Computed values

Formula; Space group; Case; Theory; Result
In3Ni4SbSn2; No. 156; -1.2% biaxial strain in the (0001) plane; GGA-PBEsol; "DOS near EF (about ±0.2 eV) 0.374 states/eV per atom; energy difference ΔE with respect to the unstrained lattice 2.522 meV per atom; half-trace of the in-plane stress tensor (compression negative) -1.819 GPa"
TaV7; I4/mmm; at 4 GPa; HSE; DOS near EF (about ±0.2 eV) 1.232 states/eV per atom
Al5IrTi2; No. 12; -; HISS; "DOS near EF (about ±0.2 eV) 0.295 states/eV per atom; arithmetic mean of the Voigt and Reuss shear moduli 81.23 GPa; isotropic Young's modulus in the Voigt–Reuss–Hill (VRH) scheme 205.9 GPa; Poisson's ratio (Voigt–Reuss–Hill average) 0.267; vL (polycrystal) 6.639 km s⁻¹; polycrystalline transverse sound velocity 3.742 km s⁻¹"
MoSi2; Cmcm; -; r²SCAN; DOS near EF (about ±0.2 eV) 0.350 states/eV per atom